At the r²SCAN level, Cu5In(10-10) surface in P-62m, no. 189 (15.9 Å film) shows a surface energy of 1.6 J/m2.
According to optB88-vdW, the (110) surface of VPd2Au2 in I4/mmm (7.8 Å film) (remark: doubtful: it includes the strain energy of another functional's geometry) has a surface energy of 1.6 J/m2.
At the LDA level, Ni3CuAl2(110) surface in P4/mmm, no. 123 (8.2 Å film) (remark: doubtful: it includes the strain energy of another functional's geometry) shows a surface energy of 1.9 J/m2.
According to HSE06, NbWB(001) surface in Cmcm, no. 63 (4.7 Å film) (remark: doubtful: it includes the strain energy of another functional's geometry) has a surface energy of 3.9 J/m2.